Q: What does DD-PBE0 on HSE06 geometries give for a Cr_{B} center in boron nitride (BN) in F-43m, #216 (charge -2, spin 5/2, about Td symmetry, nucleus: B with 4 N at 1.48 to 1.59 Å, 2.58 Å from the atom with the most spin, mean of 12 alike)?
A: The isotropic component of the boron-11 hyperfine interaction is 2.21 MHz, the axial part b of the boron-11 hyperfine tensor (where A∥ = a + 2b) is 1.12 MHz, the ¹¹B quadrupolar coupling constant C_Q is -0.82 MHz and the Voronoi spin population of the atom is 0.039 electrons.